Simulation summary

Within r2SCAN with spin–orbit coupling, orthorhombic barium scandium oxide (Ba2Sc2O5) [Ima2, no. 46] is found to have a spin splitting of the valence band of 0.00 meV and a spin splitting ΔCB of 0.00 meV.

Within r2SCAN with spin–orbit coupling, β-CdP2 [P43212] is found to have a spin splitting of the valence band of 22 meV and a spin splitting ΔCB of 2 meV.

Sc3O3(PO4) [R3m] was studied in r2SCAN with spin–orbit coupling, where its spin splitting of the valence band equals 3 meV and its spin splitting ΔCB equals 0.00 meV.

Within r2SCAN with spin–orbit coupling, orthorhombic Cs2TeO4 (cesium tellurate) [Pnma, no. 62] is found to have a spin splitting of the valence band of 0.00 meV, a valence-band spin-splitting constant of 0.00 eV Å, a spin splitting ΔCB of 0.00 meV and a k-linear conduction-band spin-splitting coefficient of 0.00 eV Å.

Within r2SCAN with spin–orbit coupling, monoclinic NbOBr2Cl [C2, no. 5] is found to have a spin splitting of the valence band of 19 meV, a valence-band spin-splitting constant of 0.12 eV Å and a spin splitting ΔCB of 5 meV.

monoclinic C7H13Cl3HgN2 [Cc, no. 9] was studied in r2SCAN with spin–orbit coupling, where its spin splitting of the valence band equals 16 meV, its valence-band spin-splitting constant equals 0.06 eV Å and its spin splitting ΔCB equals 0.00 meV.

hexagonal YTlSeS [P-6m2, no. 187] was studied in r2SCAN with spin–orbit coupling, where its spin splitting of the valence band equals 0.00 meV and its spin splitting ΔCB equals 210 meV.

Within r2SCAN with spin–orbit coupling, Rb2GaSb2 [Pnma] is found to have a spin splitting of the valence band of 0.00 meV, a valence-band spin-splitting constant of 0.00 eV Å, a spin splitting ΔCB of 0.00 meV and a k-linear conduction-band spin-splitting coefficient of 0.00 eV Å.

monoclinic barium lanthanum copper sulfide (Ba2LaCu5S6) [C2/m, no. 12] was studied in r2SCAN with spin–orbit coupling, where its spin splitting of the valence band equals 0.00 meV, its valence-band spin-splitting constant equals 0.00 eV Å, its spin splitting ΔCB equals 0.00 meV and its k-linear conduction-band spin-splitting coefficient equals 0.00 eV Å.

Within r2SCAN with spin–orbit coupling, tetragonal MgK2Br2Cl2 [I4/mmm, no. 139] is found to have a spin splitting of the valence band of 0.00 meV, a valence-band spin-splitting constant of 0.00 eV Å, a spin splitting ΔCB of 0.00 meV and a k-linear conduction-band spin-splitting coefficient of 0.00 eV Å.

monoclinic C4H9NO4S [Pc, no. 7] was studied in r2SCAN with spin–orbit coupling, where its spin splitting of the valence band equals 0.00 meV and its spin splitting ΔCB equals 0.00 meV.

Within r2SCAN with spin–orbit coupling, rhombohedral rubidium copper sulfide (Rb3CuS2) [R-3c, no. 167] is found to have a spin splitting of the valence band of 0.00 meV, a valence-band spin-splitting constant of 0.00 eV Å, a spin splitting ΔCB of 0.00 meV and a k-linear conduction-band spin-splitting coefficient of 0.00 eV Å.

Within r2SCAN with spin–orbit coupling, orthorhombic AlCl2F [Immm, no. 71] is found to have a spin splitting of the valence band of 0.00 meV, a valence-band spin-splitting constant of 0.00 eV Å, a spin splitting ΔCB of 0.00 meV and a k-linear conduction-band spin-splitting coefficient of 0.00 eV Å.

rhombohedral SrGeB2O6 [R-3, no. 148] was studied in r2SCAN with spin–orbit coupling, where its spin splitting of the valence band equals 0.00 meV, its valence-band spin-splitting constant equals 0.00 eV Å, its spin splitting ΔCB equals 0.00 meV and its k-linear conduction-band spin-splitting coefficient equals 0.00 eV Å.

Within r2SCAN with spin–orbit coupling, C10H8N2O2 [Pc] is found to have a spin splitting of the valence band of 0.00 meV and a spin splitting ΔCB of 0.00 meV.

orthorhombic niobium palladium sulfide (Nb2Pd3S8) [Pbam, no. 55] was studied in r2SCAN with spin–orbit coupling, where its spin splitting of the valence band equals 0.00 meV, its valence-band spin-splitting constant equals 0.00 eV Å, its spin splitting ΔCB equals 0.00 meV and its k-linear conduction-band spin-splitting coefficient equals 0.00 eV Å.